Formula  Symmetry  Case  Method  Result
Zr6FeTe2  P-62m  -  r2SCAN  density of electronic states g(E) within roughly 0.4 eV on either side of the Fermi level 0.800 states/eV per atom
CuNiS2  P3m1  manganese substitutional on nickel (MnNi) (site 3 of 3), 1 in 9  PBEsol  density of electronic states g(E) within roughly 0.4 eV on either side of the Fermi level 0.480 states/eV per atom; degree of spin polarisation around EF 6.75 %; largest atomic spin magnetic moment 2.818 μB
Mg4P2Se  P4/mmm  tellurium substitutional on selenium (TeSe), 1 in 4  LDA  density of electronic states g(E) within roughly 0.4 eV on either side of the Fermi level 0.412 states/eV per atom
TiNbCo4  F-43m  neutral Co vacancy, 24-atom cell  r2SCAN  density of electronic states g(E) within roughly 0.4 eV on either side of the Fermi level 1.360 states/eV per atom